Sc4TiN4P [#8] ((100) in-plane biaxial strain of -3%) was studied in PBEsol, where its longest Sc–neighbour distance in the first coordination sphere equals 2.469 angstrom and its strain perpendicular to the (100) plane equals 1.404 %.
Ga8TeSe7 [#156] (uniaxial [11-20] strain of +0.5%) was studied in PET-OMat-S+D3(BJ) (machine-learned potential), where its V/N equals 25 Å³/atom.